- amorphous SiO2 with 4.1×10¹⁴ OH/cm², reaction O-H* + AlMe2(OiPr) → O-AlMe(OiPr)* + CH4 (first ligand exchange), 1.45 nm² cell: HSE06-D3(BJ)//r²SCAN+rVV10 (remark: r2SCAN+rVV10 missed its lab check on barriers; one patch of a glass that a learned potential made; the reference surface relaxed to a lower form) Ea (relative to the adsorbed state) 0.72 eV, transition state energy with respect to the isolated reactants -1.10 eV, Ea,rev (from adsorbed products) 1.21 eV
- otherwise H-saturated Si(001)(2×1) containing SB steps without rebonding, reaction SiH3Cl(g) → SiH2Cl* + H* (dissociative adsorption) at two neighbouring atoms of a step's edge (bare Si and bare Si), 4.73 nm² cell: r²SCAN+rVV10 (remark: this method missed its lab check on barriers; a spin crossing wasn't calculated; its electronic state is in doubt) Ea (relative to the adsorbed state) 0.19 eV, transition state energy with respect to the isolated reactants -0.10 eV, energy barrier of the reverse step 2.28 eV, overall kinetic barrier (largest cumulative energy climb between any state and a later one) 0.19 eV
- otherwise clean Si(001)-2×1, with its top layer of Ge, reaction GaCH3* → Ga* + CH3* (decomposition of an adsorbed fragment; the group's CH3 moves to a surface Ge atom that is two bonds from its site) bridging the two atoms of one dimer (Ge and Ge), 2.36 nm² cell: RPBE//r²SCAN+rVV10 (remark: r2SCAN+rVV10 missed its lab check on barriers; the surface rearranged as it relaxed) reaction barrier referenced to the starting point of the path 0.88 eV, energy barrier of the reverse step 1.53 eV